HfSiO4 (space group I41/amd), Sc on Hf's site, charge -1, atom: Hf with 8 O at 2.07 to 2.29 Å, 3.6 Å from the defect by r2SCAN ΔSCF (remark: such values missed their lab check, which had only other elements; the frozen core may make Hf's shifts 10 to 20% too large) => Hf 4f core-electron binding energy shift (ΔCEBE) relative to the pristine lattice -0.36 eV, initial-state Hf 4f binding-energy shift with respect to the pristine crystal -0.37 eV, ΔEB(Hf 4f) due to final-state effects (vs. the pristine host) 0.01 eV